DFT results

* amorphous indium gallium zinc oxide with an atomic ratio of In:Ga:Zn = 2:2:1, In atom (bonded to 5 O; 2.78 Å from the defect) at interstitial H (charge -1; as a hydroxyl; nearest metals In at 2.6 Å, In at 2.6 Å, In at 2.8 Å, Zn at 3.1 Å and In at 3.2 Å): r²SCAN (remark: such values missed their lab check, which had only other elements; a learned potential made the glass; metals trap two of the electrons, and in HSE06 such forms are almost never as stable as charge +1; includes a lasting rearrangement of the glass) QCC C_Q for In-115 71 MHz, asymmetry parameter of the nuclear quadrupole interaction 0.84
* Al-doped monoclinic HfO₂ (P21/c) with Al on 6.25% of cation sites and charge-compensating vacancies on 1.56% of O sites, lattice-matched to the polar phase's (001) plane under +2% biaxial strain, own minimum-energy orientation, cation disorder from a single Hf₃₀Al₂O₆₃ SQS: DFT-LDA (remark: not checked against measurements) smallest pseudocubic lattice constant 5.057 angstrom, middle pseudocubic lattice parameter 5.058 angstrom, long-axis lattice parameter of the pseudocubic cell 5.270 angstrom
* gaseous Fe(CO)3(CNMe), name: tricarbonyl(methyl isocyanide)iron: ωB97M-V//ωB97X-D3(BJ) (remark: a ground state's spin is unsure; spin-contaminated) change in anion energy upon geometry optimization from the neutral structure -0.71 eV
* free-standing wurtzite (P6_3mc) ZnO(0001) slab with 2 cation layers, bare, faces named by its polarization as cut: r2SCAN+rVV10 (remark: not checked against measurements; the film left that phase as it relaxed, and what it became depends on the search) cation Bader charge averaged over cation layer 1 (layer 1 at the positive polar face) 1.27 e, cation Bader charge averaged over cation layer 2 (layer 1 at the positive polar face) 1.27 e